Calculations on the gas-phase reaction Fe(triaz)2 → Fe(triaz) + triaz (triaz: 1,3-diisopropyltriazenido) with PBE0-D3(BJ) yield an initial-state Fe-N bond length for the ligand that is lost of 2.031 Å, a Σ(Wiberg-Mayer bond orders) to the leaving ligand of 0.74, a QTAIM charge of the leaving ligand in the reactant of -0.65 e and a bond snapping energy (electronic, unrelaxed fragments) of 446 kJ/mol.